a free-standing (100) film of 6 cation layers cut from polar orthorhombic (Pca21) HfO2, polar axis c, with 2 NH3 taken up on each face per 25 Å² cell | HSE06 on r²SCAN+rVV10 geometries (remark: not checked against measurements; the bare film is only metastable; it may have no barrier to the lower form; only metastable) | reaction energy per NH3 taken up by the bare film (negative if exothermic): -0.728 eV
amorphous gallium zinc oxide (1:1 Ga:Zn) with one O replaced by F, O site, d(Ga–O) = 1.85, 1.86, 1.87 Å in the defect-free cell | HISS (remark: a learned potential made the glass; not checked against measurements; one site in one model) | V_O filling energy per ½F2 (charge 0 vacant, +1 occupied, εF at the CBM, negative if energy is released): -3.59 eV | V_O filling energy per ½F2 (charge +2 vacant, +1 occupied, εF at the CBM, negative if energy is released): -6.29 eV
cleavage of the Si–N bond by aqueous OH⁻ in the SiF3-N(CH3)SiH3 cluster model of SiCN, extra explicit waters: 3, etchant: 1 M, mechanism: associative | LC-ωPBE-D3(BJ)/SMD//B3LYP-D4 (remark: this method missed its lab check) | Gibbs free energy of the reactant complex relative to the separated reactants at 25 °C: 37.2 kJ mol⁻¹ | activation free energy ΔG‡ from the isolated reactants to TS1 at 25 °C (H transfer with formation of the Si-O bond): 42.4 kJ mol⁻¹ | G(first intermediate, adduct) − G(separated reactants) at 25 °C: -63.9 kJ mol⁻¹ | Gibbs free energy of the second transition state (H transfer) relative to the separated reactants at 25 °C: -20.8 kJ mol⁻¹ | relative Gibbs energy of the adduct INT2 (25 °C, separated reactants as zero): -25.6 kJ mol⁻¹ | Gibbs energy ΔG at 25 °C of the third intermediate (an adduct) referenced to infinitely separated reactants: -40.9 kJ mol⁻¹
Al3InP4 (P-43m), indium-site niobium (Nb_In), ordered alloy | r²SCAN with HSE06 band edges | ZPL (e⁻ capture at q = +1): 1.38 eV | structural relaxation energy after a defect of charge +1 captures an electron: 0.15 eV | mean phonon energy ħω for electron capture at q = +1: 43 meV | lower limit on the Huang–Rhys factor for electron capture by a center of charge +1: 3.5 | classical barrier for nonradiative electron capture in the +1 charge state: 2.53 eV | emission linewidth at 300 K for electron capture by the +1 charge state: 0.23 eV
Si2Zr (Cmcm), zirconium-site titanium (Ti_Zr) | r2SCAN | net Bader charge of titanium: 1.32 e | Ti magnetic moment: 0 μ_B | defect relaxation volume: -6.5 Å3 | closest Ti-Si contact: 2.67 Å
diffusion of silicon in bulk molybdenum | RPBE (remark: the same calculation in r2SCAN missed its lab check) | activation energy for migration of the Si–vacancy pair on Mo sites: 1.19 eV
amorphous In-Zn oxide (In:Zn = 2:1), In atom (with a share of the trapped electrons; neighbours O at 2.11, 2.17 and 2.18 Å; nearest metal In at 2.99 Å; 1.66 Å from the defect) at an O vacancy (charge 0; the missing O was bonded to 4 In; nearest metals In at 1.7 Å, In at 2.4 Å, In at 2.5 Å, In at 2.8 Å and Zn at 3.7 Å) | HSE06 on r²SCAN geometries (remark: such values missed their lab check, which had only other elements; a learned potential made the glass; includes a lasting rearrangement of the glass; the sign means little, as η is near 1) | ¹¹⁵In NQCC (C_Q): -319 MHz | EFG asymmetry parameter η: 0.89
bare θ-TaN(0001), ending in Ta, O atom (bonded to 3 Ta of the surface; one of 2 alike) of reacted MoO2Cl2 (split into ClMo (on Ta), 2 × O (on Ta) and Cl (on Ta)), surface coverage 1.12 nm⁻² | r²SCAN ΔSCF on r²SCAN+rVV10 geometries (remark: not checked against measurements; the surface is metastable, as it has a lower form; other products may be lower) | ΔBE(O 1s) vs. O bonded to Mo in MoO2Cl2(g) (adsorbate-free surface work function Φ added): -2.87 eV | O 1s BE shift, initial-state part (adsorbate-free surface WF added, reference: O bonded to Mo in gas-phase MoO2Cl2): -0.39 eV | O 1s BE shift due to final-state effects, referenced to O bound to Mo in MoO2Cl2 vapor (WF of the adsorbate-free surface added to the BE): -2.48 eV
a-SiO2 terminated by OH at an areal density of 4.1 nm⁻², band of the N-C stretch of CH2 bonded to C and N (mixed with the N-C stretch of CH3 bonded to N; one mode per cell) at the reacting site after the step (O)2Hf(NEtMe)2* + H2O → (O)2Hf(NEtMe)(OH)* + HNEtMe (earlier: Hf(NEtMe)4 binds at O-H and loses NEtMe as HNEtMe, then the grafted group loses NEtMe as HNEtMe to another O-H), 1.5 nm² per periodic cell | PBEsol (remark: such values missed their lab check in r2SCAN+rVV10; one small patch, and a learned potential made the glass; the product may have lower forms) | ν̃_harm: 1158 cm-1
amorphous InGaO_x (In/Ga = 2/1), O atom (bonded to 2 In and 1 Ga; to 3 In and 1 Ga without the defect; 2.79 Å from the defect) at an O vacancy (charge +2; the missing O was bonded to 4 In; nearest metals In at 2.3 Å, In at 2.3 Å, In at 2.5 Å, In at 2.7 Å and Ga at 3.8 Å) | r2SCAN (remark: not checked against measurements; a learned potential made the glass; without the cell's charged background, about 0.2 eV higher per unit of positive charge; with the core hole its sign may differ) | initial-state O 1s binding energy relative to the average for oxygen in the defect-free film: 0.26 eV | initial-state O 1s core-level binding energy shift relative to the same atom in the defect-free structure: 0.09 eV
a-InGaZnO (In:Ga:Zn = 3:1:1), O atom (bonded to 4 In; 2.62 Å from the defect) at interstitial H (charge +1; as a hydroxyl; nearest metals In at 2.6 Å, Ga at 2.7 Å, In at 2.7 Å, In at 2.9 Å and In at 3.0 Å) | r2SCAN (remark: not checked against measurements; a learned potential made the glass; without the cell's charged background, about 0.2 eV higher per unit of positive charge; with the core hole its sign may differ) | initial-state O 1s binding energy relative to the average for oxygen in the defect-free film: -0.05 eV | initial-state O 1s core-level binding energy shift relative to the same atom in the defect-free structure: 0.06 eV
Fe adatom on bare InAs(110) | HSE06//r²SCAN+rVV10 (remark: the same calculation in r2SCAN+rVV10 missed its lab check on barriers; the adatom is metastable, as it's lower once it enters or rearranges the surface; it may sink or react before it hops; it lies within the top layers, so is no ordinary adatom; functionals disagree on its spin) | hopping diffusion barrier E_hop along the lowest-barrier direction: 0.163 eV | hopping diffusion barrier E_hop along the next-easiest direction after the easiest: 0.776 eV
Si-Si bond cleavage in Si(SiH3)(OH)2-SiH3 (a cluster model of silicon) by HF2⁻ in aqueous solution, extra explicit waters: 6, etchant: 1 M, mechanism: associative | PBE0-D3(BJ)/SMD//B3LYP-D4 (remark: this method missed its lab check; the change with temperature is unreliable) | log10 of the per-bond transition state theory rate in s⁻¹ at 80 °C in 1 M etchant: 2.9
vapor-phase conversion of CoH(PF3)3 into CoH(SiH3)2(PF3)3 via Si2H6 oxidative addition | transition-state theory with Eckart tunneling on ωB97M-V//ωB97X-D3(BJ) (remark: this method missed its lab check on rates; overstated, as the saddle lies below the reactants; may be far slower at low pressure) | log₁₀ of the rate coefficient in cm³ molecule⁻¹ s⁻¹ at 100 °C in the high-pressure limit: -12.7 | log₁₀ of the rate coefficient in cm³ molecule⁻¹ s⁻¹ at 200 °C in the high-pressure limit: -13.2 | log₁₀ of the rate coefficient in cm³ molecule⁻¹ s⁻¹ at 300 °C in the high-pressure limit: -13.6 | log₁₀ of the rate coefficient in cm³ molecule⁻¹ s⁻¹ at 400 °C in the high-pressure limit: -13.8
MgAl2O4 spinel (Fd-3m), Sb on Mg's site | DD-RSH-CAM (remark: the host's gap may be too wide) | transition level ε(3+/2+) measured from the VBM: 4.00 eV | transition level ε(3+/2+) measured down from the CBM: 5.24 eV | transition level ε(2+/1+) measured from the VBM: 4.33 eV | transition level ε(2+/1+) measured down from the CBM: 4.91 eV | transition level ε(1+/0) measured from the VBM: 6.69 eV | donor ionization energy (1+/0): 2.55 eV
Si vacancy with N in place of C beside it near the interface of nitrided SiO2 on the polar faces of 4H-SiC, nitrided SiO2/4H-SiC interface 1 (Si face, (0001)), 3.2 Å into the 4H-SiC | r2SCAN (remark: one site in one model; the defect moves or rebonds away from this site; its rebonding leaves an atom further out short of a bond; not checked against measurements) | passivation reaction energy (negative if exothermic) exchanging atoms with N2 molecules and graphite (Fermi level at mid-gap of 4H-SiC): -2.95 eV